Relaxed structures from a DFT study of NiCp2 adsorbed on bare Rh(111)

They can include metastable forms and reference structures, such as a clean host or a free molecule. Learned potentials proposed many of the starting structures, and made any amorphous part.

A slab (C10H10NiRh64, net moment 3.8 μB), relaxed in r2SCAN+rVV10 with the first 32 atoms held:
85
Lattice="10.7142 0 0 -5.3571 9.2788 0 0 0 27" pbc="T T F"
Rh 0 1.546 5
Rh 2.679 1.546 5
Rh 5.357 1.546 5
Rh 8.036 1.546 5
Rh -1.339 3.866 5
Rh 1.339 3.866 5
Rh 4.018 3.866 5
Rh 6.696 3.866 5
Rh -2.679 6.186 5
Rh 0 6.186 5
Rh 2.679 6.186 5
Rh 5.357 6.186 5
Rh -4.018 8.506 5
Rh -1.339 8.506 5
Rh 1.339 8.506 5
Rh 4.018 8.506 5
Rh 1.339 0.773 7.187
Rh 4.018 0.773 7.187
Rh 6.696 0.773 7.187
Rh 9.375 0.773 7.187
Rh 0 3.093 7.187
Rh 2.679 3.093 7.187
Rh 5.357 3.093 7.187
Rh 8.036 3.093 7.187
Rh -1.339 5.413 7.187
Rh 1.339 5.413 7.187
Rh 4.018 5.413 7.187
Rh 6.696 5.413 7.187
Rh -2.679 7.732 7.187
Rh 0 7.732 7.187
Rh 2.679 7.732 7.187
Rh 5.357 7.732 7.187
Rh 1.352 2.311 9.321
Rh 4.011 2.307 9.346
Rh 9.359 2.318 9.346
Rh 2.676 4.636 9.33
Rh 1.33 6.962 9.331
Rh 4.021 6.958 9.326
Rh 0.002 -0.001 9.365
Rh 2.666 0 9.363
Rh 8.035 0.022 9.375
Rh 6.691 2.309 9.36
Rh -0.017 4.635 9.357
Rh 5.374 4.631 9.365
Rh -2.676 4.653 9.36
Rh -4.016 6.982 9.368
Rh -1.354 6.977 9.356
Rh -0.018 9.272 9.351
Rh 0.026 1.641 11.405
Rh 5.338 1.54 11.467
Rh 1.353 3.885 11.482
Rh 3.996 3.87 11.493
Rh 6.663 3.88 11.545
Rh -2.693 6.189 11.481
Rh 0.005 6.179 11.482
Rh 2.669 6.174 11.492
Rh 5.32 6.17 11.491
Rh 3.95 8.43 11.497
Rh 1.329 8.472 11.487
Rh 2.655 1.564 11.606
Rh -1.308 3.871 11.595
Rh 8.011 1.487 11.714
Rh -1.329 8.502 11.659
Rh -4.102 8.502 11.782
Ni 10.151 0.532 13.376
C 7.762 3.084 13.429
H 6.905 3.801 13.516
C 3.853 0.146 13.642
C 2.619 0.952 13.632
C -1.581 3.509 13.713
C -3.292 7.909 13.715
C -1.83 8.028 13.681
C -3.853 9.245 13.771
C 7.612 1.715 13.861
H 4.792 0.549 13.996
H -1.359 4.526 14.032
H 6.654 1.263 14.08
H -3.79 7.041 14.132
H -1.176 7.257 14.071
H 2.584 1.881 14.197
C -0.956 2.401 14.441
H 0.732 0.154 14.569
C 8.818 1.352 14.596
H -0.053 2.533 15.024
H 8.829 0.586 15.368

A slab (C10H10NiRh64, net moment 4.1 μB), relaxed in r2SCAN+rVV10 with the first 32 atoms held:
85
Lattice="10.7142 0 0 -5.3571 9.2788 0 0 0 27" pbc="T T F"
Rh 0 1.546 5
Rh 2.679 1.546 5
Rh 5.357 1.546 5
Rh 8.036 1.546 5
Rh -1.339 3.866 5
Rh 1.339 3.866 5
Rh 4.018 3.866 5
Rh 6.696 3.866 5
Rh -2.679 6.186 5
Rh 0 6.186 5
Rh 2.679 6.186 5
Rh 5.357 6.186 5
Rh -4.018 8.506 5
Rh -1.339 8.506 5
Rh 1.339 8.506 5
Rh 4.018 8.506 5
Rh 1.339 0.773 7.187
Rh 4.018 0.773 7.187
Rh 6.696 0.773 7.187
Rh 9.375 0.773 7.187
Rh 0 3.093 7.187
Rh 2.679 3.093 7.187
Rh 5.357 3.093 7.187
Rh 8.036 3.093 7.187
Rh -1.339 5.413 7.187
Rh 1.339 5.413 7.187
Rh 4.018 5.413 7.187
Rh 6.696 5.413 7.187
Rh -2.679 7.732 7.187
Rh 0 7.732 7.187
Rh 2.679 7.732 7.187
Rh 5.357 7.732 7.187
Rh 2.675 0.018 9.337
Rh 8.027 0.011 9.338
Rh 10.704 0.004 9.331
Rh 0.004 4.628 9.349
Rh 2.668 4.642 9.348
Rh 8.033 4.633 9.332
Rh -1.332 6.956 9.344
Rh 6.678 6.954 9.34
Rh 5.356 0.024 9.362
Rh 1.337 2.338 9.36
Rh 4.018 2.331 9.373
Rh 6.679 2.312 9.371
Rh 9.353 2.312 9.363
Rh 5.349 4.625 9.352
Rh 4 6.949 9.364
Rh 1.344 6.966 9.351
Rh 0.001 1.53 11.484
Rh 2.659 1.505 11.49
Rh -1.357 3.872 11.481
Rh 6.744 3.878 11.484
Rh -2.684 6.189 11.495
Rh -0.039 6.208 11.476
Rh 5.381 6.206 11.499
Rh -4.018 8.497 11.494
Rh -1.373 8.495 11.483
Rh 1.339 8.502 11.454
Rh 4.051 8.511 11.471
Rh 4.005 3.885 11.557
Rh 2.67 6.209 11.648
Rh 8.047 1.554 11.698
Rh 1.313 3.845 11.658
Rh 5.332 1.497 11.759
Ni 5.466 3.482 13.438
C 7.413 0.579 13.526
C 2.155 3.606 13.638
C 3.494 4.26 13.631
C 3.215 5.725 13.646
C 1.798 5.93 13.649
C 5.951 0.712 13.734
C 1.138 4.615 13.66
H 2.573 8.91 13.679
C 8.016 1.841 13.869
H 2.021 2.6 14.02
H 1.306 6.82 14.024
H -0.005 9.112 13.955
H 0.137 4.478 14.053
H 3.934 6.427 14.055
H 9.056 1.936 14.158
C 5.771 1.921 14.547
C 6.987 2.673 14.516
H 4.121 3.95 14.523
H 7.267 3.441 15.228
H 4.989 1.984 15.299

A slab (C10H10NiRh64), relaxed in rev-vdW-DF2 with the first 32 atoms held:
85
Lattice="10.7806 0 0 -5.3903 9.3363 0 0 0 27.1674" pbc="T T F"
Rh 0 1.556 5.031
Rh 2.696 1.556 5.031
Rh 5.39 1.556 5.031
Rh 8.086 1.556 5.031
Rh -1.347 3.89 5.031
Rh 1.347 3.89 5.031
Rh 4.043 3.89 5.031
Rh 6.737 3.89 5.031
Rh -2.696 6.224 5.031
Rh 0 6.224 5.031
Rh 2.696 6.224 5.031
Rh 5.39 6.224 5.031
Rh -4.043 8.559 5.031
Rh -1.347 8.559 5.031
Rh 1.347 8.559 5.031
Rh 4.043 8.559 5.031
Rh 1.347 0.778 7.232
Rh 4.043 0.778 7.232
Rh 6.737 0.778 7.232
Rh 9.433 0.778 7.232
Rh 0 3.112 7.232
Rh 2.696 3.112 7.232
Rh 5.39 3.112 7.232
Rh 8.086 3.112 7.232
Rh -1.347 5.447 7.232
Rh 1.347 5.447 7.232
Rh 4.043 5.447 7.232
Rh 6.738 5.447 7.232
Rh -2.696 7.78 7.232
Rh 0 7.78 7.232
Rh 2.696 7.78 7.232
Rh 5.39 7.78 7.232
Rh 8.088 0.021 9.42
Rh 1.356 2.318 9.394
Rh 4.028 2.322 9.396
Rh 6.732 2.324 9.402
Rh 9.422 2.33 9.396
Rh -2.691 4.678 9.412
Rh -0.014 4.66 9.406
Rh 2.69 4.666 9.383
Rh 5.407 4.66 9.413
Rh -4.039 7.023 9.423
Rh -1.359 7.016 9.407
Rh 1.341 7.003 9.381
Rh 4.048 7.008 9.393
Rh -5.384 9.334 9.42
Rh -2.705 9.333 9.426
Rh -0.016 9.329 9.4
Rh 0.004 1.635 11.49
Rh 5.363 1.555 11.522
Rh 1.364 3.903 11.548
Rh -2.703 6.218 11.549
Rh 0.011 6.207 11.543
Rh 1.351 8.522 11.542
Rh 4.017 3.894 11.555
Rh 6.694 3.905 11.598
Rh 2.688 6.216 11.554
Rh 5.358 6.206 11.556
Rh 3.992 8.51 11.578
Rh 8.034 1.518 11.704
Rh 2.683 1.566 11.683
Rh -1.311 3.89 11.65
Rh -1.316 8.549 11.699
Rh -4.101 8.536 11.835
Ni 10.465 0.459 13.485
C 7.838 2.978 13.486
H 6.959 3.664 13.609
C 3.965 0.117 13.702
C 2.726 0.918 13.72
C -1.746 8.05 13.73
C -1.573 3.444 13.752
C -3.209 7.924 13.772
C 7.746 1.586 13.878
C -3.777 9.263 13.898
H 4.915 0.525 14.048
H 6.809 1.089 14.121
H -1.389 4.459 14.122
H -1.08 7.27 14.106
H -3.7 7.044 14.193
H 2.702 1.855 14.288
C -0.891 2.335 14.44
C 8.987 1.238 14.571
H 0.915 0.084 14.783
H -0.003 2.508 15.05
H 9.009 0.474 15.356

A slab (C10H10NiRh64), relaxed in vdW-DF2 with the first 32 atoms held:
85
Lattice="11.1738 0 0 -5.5869 9.6768 0 0 0 28.1583" pbc="T T F"
Rh 0 1.612 5.215
Rh 2.794 1.612 5.215
Rh 5.587 1.612 5.215
Rh 8.381 1.612 5.215
Rh -1.396 4.032 5.215
Rh 1.396 4.032 5.215
Rh 4.19 4.032 5.215
Rh 6.983 4.032 5.215
Rh -2.794 6.451 5.215
Rh 0 6.451 5.215
Rh 2.794 6.451 5.215
Rh 5.587 6.451 5.215
Rh -4.19 8.871 5.215
Rh -1.396 8.871 5.215
Rh 1.396 8.871 5.215
Rh 4.19 8.871 5.215
Rh 1.396 0.806 7.495
Rh 4.19 0.806 7.495
Rh 6.983 0.806 7.495
Rh 9.777 0.806 7.495
Rh 0 3.226 7.495
Rh 2.794 3.226 7.495
Rh 5.587 3.226 7.495
Rh 8.381 3.226 7.495
Rh -1.396 5.645 7.495
Rh 1.396 5.645 7.495
Rh 4.19 5.645 7.495
Rh 6.983 5.645 7.495
Rh -2.794 8.064 7.495
Rh 0 8.064 7.495
Rh 2.794 8.064 7.495
Rh 5.587 8.064 7.495
Rh -1.391 2.432 9.733
Rh 4.169 2.41 9.743
Rh 6.973 2.419 9.723
Rh 2.782 4.836 9.73
Rh 5.594 4.841 9.746
Rh -1.405 7.28 9.748
Rh 1.387 7.256 9.726
Rh 4.191 7.257 9.72
Rh 2.796 9.675 9.723
Rh 2.787 0.003 9.761
Rh 1.4 2.4 9.754
Rh -2.784 4.848 9.751
Rh -0.021 4.831 9.759
Rh -4.189 7.279 9.758
Rh -5.571 9.668 9.779
Rh -0.023 9.666 9.753
Rh 5.599 1.633 11.937
Rh 8.319 1.63 11.917
Rh -2.795 6.43 11.931
Rh -0.017 1.628 11.974
Rh 1.4 4.042 11.979
Rh 6.963 4.029 12.002
Rh 4.175 4.054 11.976
Rh 0.021 6.442 11.962
Rh 2.798 6.465 11.977
Rh 5.553 6.469 11.976
Rh 1.42 8.857 11.985
Rh 2.787 1.636 12.098
Rh 4.182 8.878 12.055
Rh -1.406 4.034 12.188
Rh -4.194 8.856 12.227
Rh -1.35 8.859 12.167
Ni 9.511 0.995 13.918
C 2.832 0.996 14.224
C 1.698 0.054 14.338
C 4.046 0.16 14.281
C -1.919 8.459 14.333
C -3.39 8.396 14.367
C -1.655 3.992 14.465
H 7.433 4.873 14.547
H 5.017 0.543 14.561
H -1.045 4.885 14.579
H 0.721 0.346 14.69
H 2.803 1.962 14.717
C 8.079 4.03 14.749
H -3.939 7.537 14.726
H -1.286 7.656 14.682
C -1.172 2.734 15.077
H -0.136 2.588 15.353
C 7.703 2.866 15.402
C 8.879 2.054 15.641
H 6.698 2.603 15.698
H 8.924 1.247 16.363
